Simulation summary

| Compound | Space group | System | Method | Remark | Result |
|---|---|---|---|---|---|
| InGaZnO4 quenched into the amorphous state at 270 K ps⁻¹ | - | O atom (bonded to 2 In and 1 Ga at 1.86 to 2.26 Å), defect-free, quenched sample 5 | r2SCAN | such values missed their lab check; a learned potential made the glass | ¹⁷O quadrupolar coupling constant C_Q 5.24 MHz; η (EFG) 0.36 |
| holes self-trapped as a peroxide in the +2 charge state in amorphous indium gallium oxide (In:Ga atomic ratio 1:2) | - | on atoms within a few Å of an O site at the top of the valence band, originally bonded to Ga at 1.87 Å, In at 2.02 Å, In at 2.05 Å, Fermi level at the conduction band minimum, against the perfect film | HISS | a learned potential made the glass; not checked against measurements, and a related check on crystals missed; one site in one model | formation energy in charge state +2 3.90 eV |
| C | Fd-3m | F on C's site, charge +1, no free-carrier scattering, 1e20 defects/cm³ | HSE06 (partly with r2SCAN force constants) + T-matrix and Boltzmann transport | the same calculation in r2SCAN missed its lab check on dopants that give free carriers; from a small supercell, whose images affect the defect strongly | average phonon-defect relaxation rate 1/τ at 4 THz, mass mismatch only 0.014 ns⁻¹; average phonon-defect relaxation rate 1/τ at 6 THz, mass mismatch only 0.078 ns⁻¹; average phonon-defect relaxation rate 1/τ at 8 THz, mass mismatch only 0.28 ns⁻¹; average phonon-defect relaxation rate 1/τ at 12 THz, mass mismatch only 2.2 ns⁻¹; average phonon-defect relaxation rate 1/τ at 16 THz, mass mismatch only 15 ns⁻¹; average phonon-defect relaxation rate 1/τ at 24 THz, mass mismatch only 25 ns⁻¹ |
| Al impurity at the Σ7 (21-30)[0001] symmetric tilt grain boundary in hexagonal close-packed Ru | - | one solute atom per 0.61 nm² | RPBE | the same calculation in r2SCAN missed its lab check | segregation energy at the most stable site, relative to a substitutional site in bulk Ru (negative = favorable segregation) -0.72 eV |
| bare Cu(111) | - | surface Cu atom (bonded to 9 Cu, and to Cl of the adsorbate; level with the adsorbate-free surface's top heavy atom; one of 6 alike) beside reacted GeCl2 (split into Ge (on Cu) and 2 × Cl (on Cu)), coverage 1.14 per nm² | r2SCAN on r2SCAN+rVV10 geometries | other products may be lower | ground-state partial charge on Cu from Bader analysis 0.15 e; net Bader charge of the core-ionized copper atom, core-hole charge included 0.65 e; initial-state Cu 2p3/2 CLS range over like atoms (max − min) 0.08 eV |
| beta-Ga2O3 | C2/m | F on O's site next to interstitial H, charge 0, on the O site with 3 Ga at 1.84 to 1.94 Å, atom: F with 3 Ga at 1.94 to 2.14 Å and 1 O at 2.51 Å, part of the defect | HSE06 ΔSCF on r2SCAN geometries | such values missed their lab check, which had only other elements | F 1s BE shift referenced to the fluorine-on-oxygen defect with charge +1 -0.87 eV |
| GaCl3 adsorbate on the (0001) surface of α-quartz SiO2 with a geminal silanol coverage of 9.7 per nm² | - | coverage 0.70 per nm², intact | rev-vdW-DF2//r2SCAN+rVV10 | the same calculation in r2SCAN+rVV10 missed its lab check; counts from the monomer, though the vapour can be largely dimers | adsorption energy (negative if bound) -1.01 eV |
| SiCl2CH2CHCH2 dissociation into CH2CHCH2 and SiCl2 on the Si-terminated (011) surface of MnP-type RhSi (lattice axes b < a < c) | - | - | harmonic transition-state theory on rev-vdW-DF2 | this method missed its lab check on barriers | log10 of the forward rate constant in s⁻¹ at 200 °C 10.1; log10 of the forward rate constant in s⁻¹ at 300 °C 10.8; log10 of the forward rate constant in s⁻¹ at 400 °C 11.3; log10(k_rev/s⁻¹) at 300 °C, per site at unit coverages 8.3 |
| gaseous MoCpMe(CO) | - | name: carbonyl(cyclopentadienyl)(methyl)molybdenum | ωB97M-V without VV10//ωB97X-D3(BJ) | a ground state's spin is unsure | dipole moment 2.72 D |
| isolated neutral Fe–Cu atom pair | - | lowest electronic state found, head-on collision, by centre-of-mass energy | scalar-relativistic ωB97M-V | not checked against measurements | turning-point distance for a collision energy of 1 eV 1.793 Å; turning-point distance for a collision energy of 3 eV 1.660 Å; turning-point distance for a collision energy of 10 eV 1.437 Å; turning-point distance for a collision energy of 30 eV 1.203 Å; turning-point distance for a collision energy of 100 eV 0.949 Å; turning-point distance for a collision energy of 300 eV 0.728 Å |
| gas-phase dissociative ionization e⁻ + GeMeBr2 → GeBr2 + CH3⁺ + 2 e⁻ | - | - | PBE0-D3(BJ)//ωB97X-D3(BJ) | not checked against measurements | minimum energy thermochemically required for the reaction at 0 K 11.35 eV |
| clean Mo(110) surface | - | reaction RuCpEt(CO)2 → Ru(C5H5)Et(CO)* + CO* (RuCpEt(CO)2 = dicarbonyl(cyclopentadienyl)(ethyl)ruthenium), 1.12 nm² cell, gas at 10 Pa | transition-state theory on rev-vdW-DF2//r2SCAN+rVV10 | this method missed its lab check on sticking probabilities | log10 of the site-normalized net reaction rate in s⁻¹ at 150 °C, with competing channels neglected 4.0; log10 of the site-normalized net reaction rate in s⁻¹ at 250 °C, with competing channels neglected 3.6; log10 of the site-normalized net reaction rate in s⁻¹ at 350 °C, with competing channels neglected 3.2; log10 of the site-normalized net reaction rate in s⁻¹ at 450 °C, with competing channels neglected 2.8 |
| third intermediate in the aqueous cleavage of the Si-O bond of Si(OH)3-OH by HF with acetic acid | - | 3 further explicit waters, etchant at 1 mol/L, its parts already together, associative path; at this point: adduct | ωB97M-V/SMD//B3LYP-D4 | - | Si–O(leaving group) Wiberg bond index 0.44; IAO net charge q(Si) of the central atom 1.94 e; intrinsic atomic orbital (IAO) charge of the departing oxygen -0.73 e; Si-F WBO (newly formed bond) 0.51 |
| (0001) surface of β-Si3N4 with 6.0 NH2 nm⁻² and 6.0 NH nm⁻² | - | etch step (*N)2(*NH)SiF + CH2F2(g) → (*N)2SiF2 + *NH(CH2F) (CH2F2 breaking the Si-N back bond (to *NH)), 1.50 nm² cell | HSE06-D3(BJ)//r2SCAN+rVV10 | not checked against measurements; other bonds change too | reaction energy from the separated reactants to the product 1.85 eV; energy change of reaction from isolated reactants to product, best site found 2.02 eV |
| zincblende indium arsenide | F-43m, No. 216 | Ta_In, with the pure elements as reservoirs | rev-vdW-DF2 with HSE06 band edges | not checked against measurements | defect formation enthalpy with the Fermi energy at midgap 1.20 eV; most stable charge state with the Fermi level at midgap 2 e |
| (2×1) Si(100) with one hydrogen atom chemisorbed on each atom of the surface dimers | - | etch step (*O)2(*SiH)SiF + HF(g) + H2O(g) → (*O)(*SiH)SiF2 + *OH + H2O(g) (HF breaking the Si-O back bond, with H2O as the proton's relay; O inserted in two of its back bonds), 1.18 nm² cell | transition-state theory on HSE06-D3(BJ)//r2SCAN+rVV10 | r2SCAN+rVV10 missed its lab check on barriers | log₁₀ of the surface reaction rate constant k (s⁻¹) from the adsorbed state at 25 °C -1.7; log₁₀ of the surface reaction rate constant k (s⁻¹) from the adsorbed state at 250 °C 3.9; log₁₀ of the surface reaction rate constant k (s⁻¹) from the adsorbed state at 600 °C 6.8 |
| wurtzite aluminum nitride | P6_3mc, No. 186 | As_N | DD-RSH-CAM | - | (+/3+) thermodynamic transition level above the valence band edge 1.12 eV; (+/3+) thermodynamic transition level below the conduction band edge 5.28 eV; (0/+) thermodynamic transition level above the valence band edge 1.79 eV; (0/+) thermodynamic transition level below the conduction band edge 4.61 eV |
| zircon-type hafnium silicate | - | Mg_Hf | r2SCAN with HSE06 band edges | a further charge may be stable | highest thermodynamically stable charge state 0.00 e; lowest stable charge state -2 e |
| clean W(110) surface | - | reaction C2F3O* → CF3* + CO* at a full inhibitor layer of CF3COOH (bound by CF3COOH → C2OF3* + O* + ½ H2; 3.4 per nm²), 1.48 nm² cell | transition-state theory on rev-vdW-DF2//r2SCAN+rVV10 | r2SCAN+rVV10 missed its lab check on layers' densities and losses; the products may lie far above their lowest places | log10 of the reverse rate constant in s⁻¹ at 250 °C 7.2 |
| amorphous HfO2 with 6.7 OH per nm² | - | reaction O-H* + HfCp(NMe2)3 → O-Hf(C5H5)(NMe2)2* + HNMe2 (HfCp(NMe2)3 = (cyclopentadienyl)tris(dimethylamido)hafnium) at a full inhibitor layer of isopropanol (bound by iPrOH + OH* → C3H7O* + H2O; 5.0 per nm²), less one molecule per cell,, 1.19 nm² cell | ωB97M-V//r2SCAN+rVV10 | not checked against measurements; from a constrained structure, not a true saddle; one patch of a glass that a learned potential made | apparent activation energy relative to the separated reactants 3.45 eV; activation barrier from the adsorbed state 4.26 eV; E_TS(inhibited) − E_TS(uninhibited), each at its best site 5.26 eV |
| calcium and titanium co-doped GaN, rocksalt phase, at 25% and 25% of the cation sites, respectively | - | stress-free, one quasi-random Ga24Ca12Ti12N48 cell | r2SCAN+rVV10 | - | CN_eff(N) 4.1; mean bond length around N 2.071 Å |
| O-terminated TiN(111) with 1 ML O on the sites of the next N layer and H on 1/3 of the O atoms | - | pentakis(dimethylamido)tantalum adsorbed, 0.93 nm² cell | transition-state theory on optB88-vdW//r2SCAN+rVV10 | not checked against measurements | activation energy of non-dissociative desorption at 250 °C (Arrhenius) 1.22 eV; decadic logarithm of the molecular desorption rate constant in s⁻¹ at 150 °C 4.5; decadic logarithm of the molecular desorption rate constant in s⁻¹ at 250 °C 7.3; decadic logarithm of the molecular desorption rate constant in s⁻¹ at 350 °C 9.2; decadic logarithm of the molecular desorption rate constant in s⁻¹ at 450 °C 10.5 |
| wurtzite Al0.67Sc0.33N doped with 2.08% In on the cation sites | - | stress-free, one quasi-random Al31Sc16InN48 cell | PBEsol | the same calculation in HSE06 missed its lab check | computed band gap E_g (counting any defect levels) 3.3 eV |
| gas-phase reaction SiMe(NMe2)3 → SiHMe(NMe2)2 + MeN=CH2 | - | - | transition-state theory on ωB97M(2)//PBE0-D3(BJ) | not checked against measurements | log10 k∞ (s⁻¹) at 200 °C -24.5; log10 k∞ (s⁻¹) at 300 °C -17.9; log10 k∞ (s⁻¹) at 400 °C -13.3 |
| gas-phase dissociative ionization e⁻ + MoMe6 → MoMe5⁺ (rearranged) + CH3 + 2 e⁻ | - | - | r2SCAN-D4//ωB97X-D3(BJ) | not checked against measurements | minimum energy thermochemically required for the reaction at 0 K 7.35 eV |
| a single Mo adatom on Pt(111) | - | unreacted with the surface | r2SCAN+rVV10 | this method missed its lab check; the program warned about an electronic state | adatom binding energy E_b, free-atom reference (positive = bound) 4.50 eV |
| polar orthorhombic (Pca21) Hf0.5Zr0.5O2 with La on 3.12% of the cation sites, Al on 3.12% of the cation sites and compensating vacancies on 1.56% of the O sites | - | stress-free, one quasi-random Hf15Zr15LaAlO63 cell, single domain, axis 1 the long one and 3 along the polarization as counted from fluorite | r2SCAN+rVV10 | not checked against measurements | C44 90 GPa; C55 88 GPa; C66 121 GPa |
| bare CoSi2(111), ending in a Si-Co-Si trilayer | - | C atom (in CH3; bonded to 3 H, and to Si of the surface) of reacted ZnMe2 (split into CH3Zn (on Co) and CH3 (on Si)), coverage 0.91 per nm² | r2SCAN+rVV10 | other products may be lower | C–H bond length 1.09 Å; d(C–Si_surf) 1.89 Å; z − z(top heavy atom of the adsorbate-free surface) 1.9 Å |
| polar orthorhombic (Pca21) ZrO2 with Ce on 12.5% of the cation sites | - | (001) film at 0% biaxial strain, one quasi-random Zr28Ce4O64 cell, single domain, axis 1 the long one and 3 along the polarization as counted from fluorite | LDA | not checked against measurements | e33 -1.87 C/m2; e31 -0.80 C/m2; e32 -1.53 C/m2; e15 -0.05 C/m2; e24 0.80 C/m2 |
| 12.5 cat.% La + 6.25 cat.% Ge co-doped tetragonal HfO2 (P42/nmc) with compensating O vacancies on 3.12% of O sites | - | stress-free, one quasi-random Hf26La4Ge2O62 cell | LDA | not checked against measurements; the tetragonal cell is distorted, and is tetragonal only on average | shortest cell edge in the pseudocubic setting 5.080 Å; b_pc (a_pc ≤ b_pc ≤ c_pc) 5.097 Å; max(a_pc, b_pc, c_pc) 5.124 Å |
| bare NiAl (110) substrate | - | O atom (in OH; bonded to H, and to 2 Al and Ni of the surface; one of 2 alike) of reacted H2O2 (split into 2 × OH (on Al and Ni)), coverage 1.08 per nm² | r2SCAN+rVV10 | other products may be lower | O–H bond length 0.97 Å; length of the shortest bond from oxygen to surface aluminum 1.92 Å; longest O–Al(surf) bond length 1.97 Å; d(O–Ni_surf) 2.12 Å; z − z(top heavy atom of the adsorbate-free surface) 1.2 Å |
| single substitutional As impurity in the surface plane of Al(111) | - | - | rev-vdW-DF2 | - | h_As above the clean-surface top atomic plane 0.16 Å; As off-centering distance 0.66 Å; As–Al nearest-neighbour distance 2.57 Å; net charge on arsenic (Bader partitioning) -1.41 e; greatest distance moved by a host atom 0.28 Å |